Calculated properties

* TiAl2 [C2/m, #12]: r2SCAN meta-GGA length of lattice vector a 12.07 Å, b-axis length 3.914 Å, cell parameter along the c axis 3.990 Å
* CrSb3S8 [R-3m, #166], atomically thin sheet, 1 layer: r2SCAN meta-GGA (remark: doubtful: it includes the strain energy of another functional's geometry) E_f -0.37 eV/atom